Simulation summary

formula, system, theory, remark, result
"loss of one H atom from adsorbed CH₃CHO to the surface, forming CH₃CO* and H*, on Al-terminated NiAl(100)", -, harmonic transition-state theory on RPBE//rev-vdW-DF2, -, "log10(k_f/s⁻¹) at 200 °C 8.7; log10(k_f/s⁻¹) at 300 °C 9.5; log10(k_f/s⁻¹) at 400 °C 10.1; common logarithm of the rate constant of the back reaction in s⁻¹ per site, at 300 °C and unit coverages 6.1; log10 of the reactive sticking probability at 300 °C 0.0"
reaction MoCp(CO)2(NO)* → MoCp(CO)2* + NO* on Mo(321) precovered with 10.8 H per nm², surface cell area 1.67 nm², harmonic transition-state theory on optB88-vdW//rev-vdW-DF2, "the same calculation in rev-vdW-DF2 missed its lab check on clean surfaces' barriers; an adsorbed state may be short-lived; a lower path, on which other bonds change too, may exist; may be too fast, as any rise to the separated fragments isn't counted", log10(k_f/s⁻¹) at 200 °C 3.7; log10(k_f/s⁻¹) at 300 °C 5.3; log10(k_f/s⁻¹) at 400 °C 6.5
reaction Ru(EtCp)2* → Ru(cyclo[C(CHCH3)CHCHCHCH])(EtCp)* + H* on Al-terminated RuAl(100) precovered with 1.9 (EtCp) per nm², surface cell area 1.61 nm², harmonic transition-state theory on r2SCAN+rVV10//rev-vdW-DF2, "the same calculation in rev-vdW-DF2 missed its lab check on clean surfaces' barriers; the layer has a lower arrangement that the search missed; the layer rearranges into a higher form than its reference, and a lower one may exist; the search may have missed a lower arrangement of the layer; may be too fast, as any rise to the separated fragments isn't counted", "log10(k_f/s⁻¹) at 200 °C -8.6; log10(k_f/s⁻¹) at 300 °C -5.0; log10(k_f/s⁻¹) at 400 °C -2.4; log10 of the probability of reaction per impinging gas molecule at 300 °C, provided the layer does not block it -14.7"
the reaction Ir(EtCp)(chd)* → Ir(chd)* + (EtCp)* on Ir(111) precovered with 7.4 O per nm², "1.61 nm² cell, chd: 1,3-cyclohexadiene", harmonic transition-state theory on r2SCAN+rVV10//rev-vdW-DF2, "the same calculation in rev-vdW-DF2 missed its lab check on clean surfaces' barriers; includes a transfer of charge that depends on the cell, and is probably overstated; an adsorbed state may be short-lived; only an estimate, as no saddle converged; may be too fast, as any rise to the separated fragments isn't counted", log10(k_f/s⁻¹) at 200 °C 5.5; log10(k_f/s⁻¹) at 300 °C 6.5; log10(k_f/s⁻¹) at 400 °C 7.2
the reaction Ru(acac)2(CO)2* → Ru(CH3C(O)CHC(CH2)O)(acac)(CO)2* + H* on Ru(0001) precovered with 5.0 O per nm², "1.59 nm² cell, acac: acetylacetonate", harmonic transition-state theory on optB88-vdW//rev-vdW-DF2, "the same calculation in rev-vdW-DF2 missed its lab check on clean surfaces' barriers; may be too fast, as any rise to the separated fragments isn't counted", log10(k_f/s⁻¹) at 200 °C 11.7; log10(k_f/s⁻¹) at 300 °C 11.8; log10(k_f/s⁻¹) at 400 °C 11.9
the reaction Rh(CH2CHCH2)2* + O* → Rh(CH2CHCH2)(CH2CHCH)* + OH* on Rh(100), -, harmonic transition-state theory on r2SCAN+rVV10//rev-vdW-DF2, the same calculation in rev-vdW-DF2 missed its lab check on barriers, "log10 k_fwd (s⁻¹ per site, unit coverages) at 200 °C 2.3; log10 k_fwd (s⁻¹ per site, unit coverages) at 300 °C 4.1; log10 k_fwd (s⁻¹ per site, unit coverages) at 400 °C 5.4; common logarithm of the rate constant of the back reaction in s⁻¹ per site, at 300 °C and unit coverages 2.6"
the reaction SiF2CH3* → CH3* + SiF2* on Mo/Si-terminated tetragonal MoSi2(110), -, harmonic transition-state theory on rev-vdW-DF2, this method missed its lab check on barriers, "log10(k_f/s⁻¹) at 200 °C 2.6; log10(k_f/s⁻¹) at 300 °C 4.3; log10(k_f/s⁻¹) at 400 °C 5.5; common logarithm of the rate constant of the back reaction in s⁻¹ per site, at 300 °C and unit coverages 8.3"
surface reaction TiCl₄* + Al* ⟶ TiCl₃* + AlCl* over Al-terminated Al₃Ti(110) with 17.1 nm⁻² of preadsorbed Al, surface cell area 1.4 nm², harmonic transition-state theory on RPBE//rev-vdW-DF2, "includes a transfer of charge that depends on the cell, and is probably overstated; the surface itself rearranges; the layer rearranges into a higher form than its reference, and a lower one may exist; the path may rise further; only an estimate, as no saddle converged; may be too fast, as any rise to the separated fragments isn't counted", "log10 k_fwd (s⁻¹ per site, unit coverages) at 200 °C 13.0; log10 k_fwd (s⁻¹ per site, unit coverages) at 300 °C 13.1; log10 k_fwd (s⁻¹ per site, unit coverages) at 400 °C 13.1"
the reaction Ti(CH3)Cl3* + Si* → Ti(CH3)Cl2* + SiCl* on Si/Ti-terminated C54-TiSi2(131) (axes a < b < c), -, harmonic transition-state theory on rev-vdW-DF2, "this method missed its lab check on barriers; the barrier may be too low, as DFT didn't follow the whole path", "log10 k_fwd (s⁻¹ per site, unit coverages) at 200 °C 3.1; log10 k_fwd (s⁻¹ per site, unit coverages) at 300 °C 4.9; log10 k_fwd (s⁻¹ per site, unit coverages) at 400 °C 6.2; common logarithm of the rate constant of the back reaction in s⁻¹ per site, at 300 °C and unit coverages 4.7"
reaction Zr(N(CH3)2)2* + H* → Zr(N(CH3)2)* + HN(CH3)2* on Al-terminated D023-ZrAl3(110), -, harmonic transition-state theory on RPBE//rev-vdW-DF2, "the saddle is only one stage's, and another may be higher; DFT didn't follow the whole path", "log10 k_fwd (s⁻¹ per site, unit coverages) at 200 °C 2.1; log10 k_fwd (s⁻¹ per site, unit coverages) at 300 °C 4.2; log10 k_fwd (s⁻¹ per site, unit coverages) at 400 °C 5.7; common logarithm of the rate constant of the back reaction in s⁻¹ per site, at 300 °C and unit coverages 5.6"
reaction RhCl(CO)2* → Rh(CO)2* + Cl* on Si-terminated MnP-type RhSi(011) (axes b < a < c) precovered with 7.6 CH3 per nm², surface cell area 1.58 nm², harmonic transition-state theory on optB88-vdW//rev-vdW-DF2, "the same calculation in rev-vdW-DF2 missed its lab check on clean surfaces' barriers; the surface itself rearranges; the layer rearranges into a higher form than its reference, and a lower one may exist; the barrier may be too high, as the path starts above the reactants' lowest state; the search may have missed a lower arrangement of the layer; may be too fast, as any rise to the separated fragments isn't counted", log10(k_f/s⁻¹) at 200 °C 7.4; log10(k_f/s⁻¹) at 300 °C 8.4; log10(k_f/s⁻¹) at 400 °C 9.2
decomposition of HfNBr₃* into HfBr₃* and N* over Hf/N-terminated HfN(100), -, harmonic transition-state theory on rev-vdW-DF2, "this method missed its lab check on barriers; no saddle, and the path may rise further", "log10(k_f/s⁻¹) at 200 °C -18.4; log10(k_f/s⁻¹) at 300 °C -13.0; log10(k_f/s⁻¹) at 400 °C -9.2; common logarithm of the rate constant of the back reaction in s⁻¹ per site, at 300 °C and unit coverages 11.8"